We ran r2SCAN+rVV10 on a surface Cu atom (bonded to 9 Cu, and to Al of the adsorbate; 0.1 Å above the adsorbate-free surface's top heavy atom; one of 2 alike) beside intact adsorbed AlBr3 on pristine copper (111) substrate (at a coverage of 1.14/nm²) and found that its minimum Cu–Cu bond length is 2.48 Å, its maximum bond distance r_max(Cu–Cu) is 2.57 Å and its copper–aluminum bond distance to the adsorbate is 2.61 Å.